{"compound": "wurtzite AlN alloyed with Mg and V at 25% and 12.5% of the cation sites, respectively", "system": "0 GPa, one Al₃₀Mg₁₂V₆N₄₈ quasirandom supercell, spatially uniform +P to −P switching through P6_3/mmc", "method": "r²SCAN+rVV10", "remark": "not checked against measurements", "ferroelectric switching barrier [meV per formula unit]": 79.2, "energy of the switched state referenced to the as-built state, dopants staying on the same sites [meV per formula unit]": -1.1, "spontaneous polarisation along c, taken as half the switched charge [μC/cm²]": 127.9}
{"compound": "RuF₅* → RuF₄* + F* on H-precovered, Al-terminated RuAl(100) (14.9 H/nm²)", "system": "slab area 1.07 × 10⁻¹⁴ cm² per cell", "method": "optB88-vdW//rev-vdW-DF2", "remark": "the same calculation in rev-vdW-DF2 missed its lab check on clean surfaces' barriers; the layer rearranges into a higher form than its reference, and a lower one may exist", "reaction barrier measured from the adsorbed reactant [eV]": 0.66}
{"compound": "ordered Mg₀.₇₅Cd₀.₂₅Te", "space_group": "P-43m", "system": "Cu_Mg defect, ordered phase of the alloy", "method": "DFT-HSE06", "remark": "spin-orbit coupling matters here, and is left out; less sure for a partly filled d or f shell; a charge may not be stable; the host's gap may be too narrow; this method missed its lab check", "(+/0) defect level above the top of the valence band [eV]": 0.06, "(+/0) defect level below the bottom of the conduction band [eV]": 2.69}
{"compound": "a CuInP2S6-type monolayer of CuYP2S6", "system": "relaxed from a polar start, dipole pointing up", "method": "HSE06 on r²SCAN+rVV10 geometries", "remark": "not checked against measurements; another form is lower than the polar one", "perpendicular 2D polarization P⊥ (positive from bottom to top) [pC/m]": 4.5, "electrostatic potential step ΔV (upper minus lower vacuum) [V]": 0.508}
{"compound": "monoclinic HfO2", "space_group": "P21/c", "system": "Nb on Hf's site next to Sr on Hf's site, charge 0, spin 1/2, about C1 symmetry, nucleus: Sr with 7 O at 2.33 to 2.47 Å, part of the defect, 2.37 Å from the atom with the most spin", "method": "DD-PBE0 on HSE06 geometries", "remark": "this charge is never the stable one; the sign means little, as η is near 1", "⁸⁷Sr quadrupole coupling e²Qq/h [MHz]": 67.5}
{"compound": "CH3O adsorbed on Mo(321) precovered with 10.8 F per nm²", "system": "1.11 nm² cell", "method": "optB88-vdW//rev-vdW-DF2", "remark": "the same calculation in rev-vdW-DF2 missed its lab check on clean surfaces", "ΔEf (vs. CH₄(g), H₂O(g), H₂(g)) [eV]": -0.17, "adsorption energy penalty vs. the clean surface (positive = weaker binding) [eV]": 0.75}
{"compound": "H at the Σ5 (210)[001] symmetric tilt grain boundary in fcc Al", "system": "one solute atom per 0.89 nm²", "method": "DFT-r2SCAN", "remark": "this method missed its lab check", "impurity segregation energy at the preferred site with respect to an interstitial position in bulk Al (negative = exothermic) [eV]": -0.36}
{"compound": "clean (0001) surface of cobalt", "system": "surface Co atom (bonded to 9 Co, and to C and W of the adsorbate; level with the adsorbate-free surface's top heavy atom) beside the adsorbed product of the step W(CO)5* → W(CO)4* + CO* (earlier: W(CO)6 dissociates at its bond to CO), surface concentration Γ = 1.19 nm⁻²", "method": "PBEsol ΔSCF on r²SCAN+rVV10 geometries", "remark": "its lab check passed, but had no case like this; its calibration, in a metal, may not carry over; the product may have lower forms; about the mean of a spin-split line", "Co 2p3/2 BE (vs. EF, one-point calibration to experiment) [eV]": 778.37}
{"compound": "rutile-TiO₂(110), adsorbate-free", "system": "reaction H2O → OH* + H* (dissociative adsorption), slab model with a 1.15 nm² lateral cell", "method": "transition-state theory on r²SCAN+rVV10", "remark": "this method missed its lab check on barriers; sensitive to the slab's thickness", "common logarithm of the rate constant in s⁻¹ for the adsorbed reactant to cross the barrier at 100 °C": 11.3, "common logarithm of the rate constant in s⁻¹ for the adsorbed reactant to cross the barrier at 200 °C": 11.5, "common logarithm of the rate constant in s⁻¹ for the adsorbed reactant to cross the barrier at 300 °C": 11.7, "common logarithm of the rate constant in s⁻¹ for the adsorbed reactant to cross the barrier at 400 °C": 11.8}
{"compound": "amorphous In-Ga-Zn oxide (In:Ga:Zn = 4:1:1)", "system": "O atom (bonded to 4 In; 3.32 Å from the defect) at interstitial H (charge -1; as a hydroxyl; nearest metals In at 2.6 Å, In at 2.6 Å, In at 2.7 Å, Ga at 3.1 Å and In at 3.1 Å)", "method": "LAK on r²SCAN geometries", "remark": "such values missed their lab check; a learned potential made the glass; metals trap two of the electrons, and in HSE06 such forms are almost never as stable as charge +1; includes a lasting rearrangement of the glass", "¹⁷O quadrupolar coupling constant C_Q [MHz]": -1.82}
{"compound": "the second intermediate in the aqueous cleavage of the Hf-O bond of Hf(OSiH3)2(OH)-OSiH3 (a cluster model of a silicate of Hf) by F⁻", "system": "3 further explicit waters, etchant at 1 mol/L, a path on which the metal first binds the new group; at this point: with the bond whole and a new group other than water on the metal", "method": "B3LYP-D4/C-PCM", "Hf-O bond distance (bond to the leaving group) [angstrom]": 2.327, "internuclear separation R(Hf–F) of the new bond [angstrom]": 2.039, "angle between the newly formed bond and the leaving-group bond [deg]": 83}
{"compound": "isolated Bi adatom at the A step of stepped Ir(111) (square microfacet)", "method": "transition-state theory on RPBE with r²SCAN+rVV10's prefactor", "remark": "the same calculation in r2SCAN+rVV10 missed its lab check on barriers; only a scale, as the barrier is under 3 kT", "step-down hop rate per path at 400 °C [s⁻¹]": 1.2e+11}
{"compound": "amorphous SiBCN network in which 8% of the atoms are hydrogen (simulation cell Si₂₈B₂₄N₅₄C₈H₁₀)", "system": "one NO molecule, static structure, most stable location in one simulation box, center-to-nearest-atom distance in undisturbed glass: 2.65 Å, shortest contact: O···H 2.35 Å", "method": "r²SCAN+rVV10", "remark": "the glass is a bond-switching model; the search can miss sites where the gas takes an electron or reacts; for the intact gas, which may also react with the glass", "total Bader charge of the molecule [e]": -0.07, "ratio of the molecule's spin magnetic moment to its gas-phase value": 0.97, "length of the intramolecular bond (r_intra) [angstrom]": 1.171, "maximum host-atom displacement [angstrom]": 0.03, "energy cost of deforming the glass [eV]": 0.01}
{"compound": "ordered Mg₀.₁₂₅Zn₀.₈₇₅Se", "space_group": "F-43m", "system": "Cl_Se defect, ordered alloy, 16e Wyckoff site, mixed Zn3Mg1 coordination shell, average bond length 2.47 Å", "method": "DD-RSH-CAM", "Cl–Mg nearest-neighbour bond length for charge +1 [angstrom]": 2.42, "Δr(Cl) from the lattice site, q = +1 [angstrom]": 0.02}
{"compound": "interstitial O in a-InGaZnO₄ cooled at a rate of 3 K ps⁻¹", "system": "at a site where it rests at charge 0 as a peroxide ion, with O bonded to Ga at 2.01 Å, In at 2.19 Å, In at 2.30 Å, and O bonded to Zn at 1.96 Å, In at 2.42 Å", "method": "DFT-r2SCAN", "remark": "a learned potential made the glass; not checked against measurements, and a related check on crystals missed; the RPA puts such levels lower in energy; one site in one model", "(0/2-) defect level below the bottom of the conduction band [eV]": 0.79}
{"compound": "initially unpassivated ruthenium (10-10) surface with bromine adsorbed to an areal density of 17.4 atoms/nm²", "system": "periodic surface cell, 0.92 nm² in area", "method": "r²SCAN+rVV10", "remark": "a lower structure may exist; a rebuilt layer, which a real surface needn't reach; its electronic state is in doubt; r2SCAN+rVV10's magnetism here may be an artefact", "total number of ruptured back bonds in the cell": 16}
{"compound": "amorphous indium-zinc oxide (2:1 In:Zn)", "system": "In atom (with a share of the trapped electrons; neighbours O at 2.17, 2.22, 2.22, 2.25 and 2.64 Å; nearest metal In at 2.83 Å; 5.46 Å from the defect) at interstitial H (charge -1; as a hydroxyl; nearest metals Zn at 2.4 Å, In at 2.6 Å, In at 2.7 Å, Zn at 2.8 Å and In at 2.9 Å)", "method": "DFT-r2SCAN", "remark": "such values missed their lab check, which had only other elements; a learned potential made the glass; it may ionize in a larger cell; metals trap two of the electrons, and in HSE06 such forms are almost never as stable as charge +1; includes a lasting rearrangement of the glass", "QCC C_Q for In-115 [MHz]": 198, "EFG asymmetry parameter η": 0.77}
{"compound": "clean CoSi₂(111) with the surface stacking sequence Si/Co/Si", "system": "Cl atom (in Cl5W; bonded to W; Cl-W 2.37 Å) of reacted WCl6 (split into Cl5W (on Co and Si) and Cl (on Si)), surface concentration Γ = 0.91 nm⁻²", "method": "r²SCAN ΔSCF on r²SCAN+rVV10 geometries", "remark": "not checked against measurements; other products may be lower", "Cl 2p3/2 BE shift, initial-state part (adsorbate-free surface WF added, reference: Cl bonded to W in gas-phase WCl₆) [eV]": -1.20}
{"compound": "shorted Hf₀.₅Zr₀.₅O₂-based FeCAP (Pca21 phase, (111) orientation) with Rh(111) electrodes", "system": "6 cation planes thick, ordered alloy, fcc Rh strained to fit the film, abrupt single-domain model, polarization counted from cubic fluorite, with 1/2 H added for each outermost cation at its top interface, polarized toward the top interface", "method": "LDA on r²SCAN+rVV10 geometries", "remark": "not checked against measurements; includes any change in the interface's reconstruction", "uncorrected E_add(H) relative to the stoichiometric interface and H₂ at 0 K [eV per H added]": -0.78}
{"compound": "zinc-blende GaP", "space_group": "F-43m", "system": "Cd on Ga's site next to Si on Ga's site, charge 0, Cs symmetry, local vibrational mode: the highest of 3, mainly a stretch of P-Si", "method": "HSE06 at r²SCAN's lattice", "harmonic frequency calculated in the 64-atom host supercell with one k-point [cm-1]": 486}
{"compound": "SiO₂ glass of ordinary density modelled by the bond-switching method", "system": "one HF molecule", "method": "r²SCAN on r²SCAN+rVV10 geometries", "remark": "not checked against measurements; the glass is a bond-switching model", "dissolution energy at the most favourable site (referenced to the free gas, negative for binding, 5-cell median) [eV]": -0.43}
{"compound": "BP (F-43m) at a substitutional Te doping level of 6.7×10²⁰ cm⁻³ (P-site dopant fraction x = 1.56%)", "system": "periodic dopants in the neutral charge state, lattice vectors of the r2SCAN-relaxed undoped host, spin-orbit effects omitted", "method": "DFT-r2SCAN", "remark": "not checked against measurements", "doped-to-undoped band velocity ratio at the Fermi surface, corrected for supercell band folding": 1, "spectral weight of the unfolded band at the Fermi surface [%]": 98, "Te-projected weight of the band at EF [%]": 3.3, "projection of the pristine host band onto the atom the dopant replaces, at the Fermi surface [%]": 1.0}
{"compound": "Ga-site vacancy with 2 H atoms added, near the interface of Al₂O₃ on (0001) GaN", "system": "0.8 Å inside GaN from interface 1, Al₂O₃/GaN on the (0001) Ga face", "method": "HISS", "remark": "one site in one model; a metastable level in HSE06; includes a wider rearrangement of the stack; a broken-symmetry spin state; the same calculation in HSE06 missed its lab check", "ε(+2/+1) − E_VBM, GaN [eV]": 1.75}
{"compound": "cubic diamond (C)", "system": "Ge_C–Mg_C, charge +1, spin 1/2, about Cs symmetry, nucleus: Ge with 4 C at 1.85 to 2.35 Å and 1 Mg at 2.25 Å, part of the defect, 2.45 Å from the atom with the most spin", "method": "DFT-HSE06", "⁷³Ge quadrupolar coupling constant [MHz]": -64.6, "EFG asymmetry parameter η": 0.08, "net spin within the atom's Voronoi cell [electrons]": -0.015, "l = 0 projected spin population in the atom's PAW sphere [electrons]": -0.007, "atomic p spin population ρp (PAW sphere) [electrons]": -0.022, "integrated d spin density inside the atomic PAW sphere [electrons]": 0.021}
{"compound": "cubic ZnSe", "system": "Se_Zn defect, total spin moment of 0 μB in the 0 charge state and 1 μB in the -1 charge state", "method": "DFT-r2SCAN", "remark": "a lower electronic state was found; from an extrapolated curve; such values missed their lab check", "energy released on relaxing charge state -1 from the equilibrium geometry of charge state 0 to its own [eV]": 0.97}
{"compound": "sinoite (Si₂N₂O)", "system": "Al_Si–Al_Si, global-minimum configuration found for each charge state", "method": "HSEsol", "remark": "the supercell may bias an open shell's anisotropy; not checked against measurements", "change in formation energy per unit tensile biaxial strain in the (001) plane for charge state +1 with the Fermi level at the valence band maximum [meV/%]": -122, "∂E_form/∂ε for [100] uniaxial loading with free lateral relaxation, tensile strain positive, charge +1, Fermi energy at the VBM [meV/%]": -68}
{"compound": "rock-salt MgO", "system": "Ti_Mg–V_O, charge 0, spin 1, about C4v symmetry, nucleus: Mg with 5 O at 2.09 to 2.11 Å, 4.08 Å from the atom with the most spin", "method": "DFT-HSE06", "remark": "the isotropic part lacks core polarization", "A_iso(²⁵Mg) [MHz]": 4.43, "b(²⁵Mg) = (A∥ − a)/2 [MHz]": 0.18}
{"compound": "non-crystalline HfO₂ on top of a single WSe₂ monolayer", "system": "Se vacancy with added 2 F (charge -1; spin moment 1 μB; 1.3 Å into the monolayer WSe2 from the interface; nearest its centre are F at 1.0 Å, F at 1.4 Å and W at 2.8 Å) in a stack", "method": "PBEsol on HSE06+D3(BJ) geometries", "remark": "atoms' shifts narrowly missed their lab check; one small model of the interface", "defect-induced Hf 4f core-level binding-energy shift without final-state effects, for an individual atom 5.3 Å from the defect centre [eV]": -0.27}
{"compound": "In₂O₃ in the amorphous phase", "system": "O atom (bonded to 4 In; 3.58 Å from the defect) at an O vacancy (charge 0; the missing O was bonded to 4 In; nearest metals In at 1.8 Å, In at 1.9 Å, In at 2.2 Å, In at 2.9 Å and In at 3.5 Å)", "method": "LAK on r²SCAN geometries", "remark": "such values missed their lab check; a learned potential made the glass; it may ionize in a larger cell", "¹⁷O quadrupolar coupling constant C_Q [MHz]": 4.81}
{"compound": "amorphous 2:3:1 indium-gallium-zinc oxide", "system": "O atom (neighbours Ga at 1.89 Å (which has 4 O), In at 2.08 Å (6 O), In at 2.12 Å (6 O); 3.74 Å from the defect) at interstitial H (charge -1; as H on metal; nearest metals Ga at 1.9 Å, Ga at 2.0 Å, In at 2.0 Å, Zn at 2.6 Å and In at 3.3 Å)", "method": "DFT-r2SCAN", "remark": "not checked against measurements; a learned potential made the glass; usually not the lowest form at this charge; without the cell's charged background, about 0.2 eV higher per unit of positive charge; with the core hole its sign may differ", "initial-state O 1s core-level binding energy shift relative to the O average in the defect-free film [eV]": 0.08, "initial-state ΔBE(O 1s) vs. the same atom without the defect [eV]": -0.35}
{"compound": "defect complex of an oxygen vacancy and an added sulfur atom near the a-HfO₂/a-In₂O₃ heterointerface", "system": "5.4 angstroms inside the HfO₂ (amorphous) from interface 1", "method": "DFT-HSE06", "remark": "one site in one model; this method missed its lab check", "A_iso(33S) of the atom with the highest spin population, q = +1 [MHz]": 12.7}
{"compound": "HfSiO₄", "space_group": "I4₁/amd", "system": "Si_Hf–Si_Hf, global-minimum configuration found for each charge state", "method": "DFT-HSE06", "remark": "the supercell may bias an open shell's anisotropy; it may have changed its form; not checked against measurements", "Fermi level above EV at which the stable charge state changes between +1 and 0, with -2% biaxial strain in the (001) plane [eV]": 0.447}